DFT results

rhodium (Rh) [Fm$\bar{3}$m], magnesium atoms randomly occupying rhodium lattice sites, defect-to-lattice-site ratio 5.8:100, frozen ions, orientationally averaged; r²SCAN + Kubo-Greenwood on PBEsol geometries; ρ$_{res}$: 19.1 μΩ cm; residual resistivity per unit defect concentration: 3.3 μΩ cm per % of sites
tantalum (Ta) [Im$\bar{3}$m], zirconium atoms randomly occupying tantalum lattice sites, defect-to-lattice-site ratio 3.0:100, frozen ions, orientationally averaged; PBEsol + Kubo-Greenwood (remark: spin-orbit coupling, which is left out, would probably raise it); ρ$_{res}$: 2.7 μΩ cm; residual resistivity per unit defect concentration: 0.90 μΩ cm per % of sites
ruthenium (Ru) [P6$_{3}$/mmc], magnesium atoms randomly occupying ruthenium lattice sites, defect-to-lattice-site ratio 3.1:100, frozen ions, orientationally averaged; PBEsol + Kubo-Greenwood; ρ$_{res}$: 18.9 μΩ cm; residual resistivity per unit defect concentration: 6.0 μΩ cm per % of sites